Calculated properties

Compound	Case	Functional	Remark	Segregation energy from the film's middle (negative if favorable) [eV per Ba]
isolated slab with 6 metal-atom layers built from bulk ferroelectric Pca21 HfO2 in the (001) orientation	polar c axis, 1×2 cell, 2 OH⁻ on the P+ face and 2 H⁺ on the P− face, 1 Ba_Hf + 1 V_O per 52 Å² cell, Ba in the outermost cation layer of the P− face	LDA on r²SCAN+rVV10 geometries	the same calculation in r2SCAN+rVV10 missed its lab check; the doped film is only metastable with the dopants in the middle; includes a lasting rearrangement of the host with the dopants in the middle	-2.673